Calculated properties

Nb substituting for Zr in amorphous Zr41Si11N48, mean value over the sites sampled by PBEsol on r2SCAN geometries (remark: not checked against measurements; a learned potential made the glass; the electronic state varies in some hops; sites were chosen for an easy hop of the host's atom) -> Q − Q_self for the vacancy hop, with Zr as the self-diffusing atom (barrier difference less binding) 0.07 eV